DFT results

At the DD-PBE0 on HSE06 geometries level, a Ga_Al-La_Al pair in alpha-Al2O3 (charge +1, spin 1/2, about C1 symmetry, nucleus: O with 2 Al at 1.89 to 1.94 Å, 1 Ga at 1.94 Å, 1 O at 2.13 Å and 1 La at 2.22 Å, 2.13 Å from the atom with the most spin) shows a ¹⁷O isotropic hyperfine coupling constant of -74.3 MHz, a ¹⁷O dipolar hyperfine coupling T (A∥ = a_iso + 2T) of -52.8 MHz, an eQV_zz/h at the ¹⁷O nucleus of -4.36 MHz and a net spin within the atom's Voronoi cell of 0.303 electrons.
At the DD-PBE0 on HSE06 geometries level, Hf on Mg's site in MgO (Fm-3m) (charge +1, spin 1/2, about D4h symmetry, nucleus: O with 6 Mg at 2.08 to 2.11 Å, 4.71 Å from the atom with the most spin, mean of 8 alike) shows a ¹⁷O isotropic hyperfine coupling constant of -1.21 MHz, a ¹⁷O dipolar hyperfine coupling T (A∥ = a_iso + 2T) of -0.21 MHz, an eQV_zz/h at the ¹⁷O nucleus of 0.14 MHz and a net spin within the atom's Voronoi cell of 0.001 electrons.
At the DFT-HSE06 level, a F_O-Ti_Hf pair in ferroelectric orthorhombic HfO2 (charge 0, spin 1/2, on the O site with 3 Hf at a mean 2.10 Å, about C1 symmetry, nucleus: O with 1 Ti at 2.09 Å and 3 Hf at 2.11 to 2.21 Å, 2.09 Å from the atom with the most spin) (remark: the electron may be partly the host's own) shows a ¹⁷O isotropic hyperfine coupling constant of 2.59 MHz, a ¹⁷O dipolar hyperfine coupling T (A∥ = a_iso + 2T) of -1.37 MHz, an eQV_zz/h at the ¹⁷O nucleus of -1.23 MHz, a ηQ of 0.49, a net spin within the atom's Voronoi cell of 0.004 electrons and a Np↑ − Np↓ in the atom's PAW sphere of -0.004 electrons.
At the PBEsol on HSE06 geometries level, P on Si's site next to Si on Hf's site in HfSiO4 (I41/amd) (charge 0, spin 1/2, about C1 symmetry, nucleus: O with 1 Si at 1.59 Å and 1 Hf at 2.07 Å, 2.33 Å from the atom with the most spin) shows a ¹⁷O isotropic hyperfine coupling constant of -18.5 MHz, a ¹⁷O dipolar hyperfine coupling T (A∥ = a_iso + 2T) of -4.56 MHz, an eQV_zz/h at the ¹⁷O nucleus of -2.52 MHz and a net spin within the atom's Voronoi cell of 0.034 electrons.